First-principles data

We ran LAK on r2SCAN geometries on an In atom (neighbours O at 2.03, 2.07, 2.17, 2.18 and 2.23 Å; nearest metal Ga at 2.94 Å; 2.26 Å from the defect) at an O vacancy (charge +1; the missing O was bonded to 3 In and 1 Ga; nearest metals Ga at 1.8 Å, In at 2.3 Å, In at 2.5 Å, In at 2.7 Å and Ga at 3.3 Å) in a-InGaZnO$_4$ (low density, 5.53 g/cc) (remark: not checked against measurements; a learned potential made the glass; the isotropic part lacks core polarization; this form is never the stable one in HSE06) and found that its isotropic ¹¹⁵In hyperfine coupling is -44.5 MHz, its principal ¹¹⁵In hyperfine value (smallest in size) is -29.1 MHz, its principal ¹¹⁵In hyperfine value (middle in size) is -51.0 MHz and its principal ¹¹⁵In hyperfine value (largest in size) is -53.3 MHz.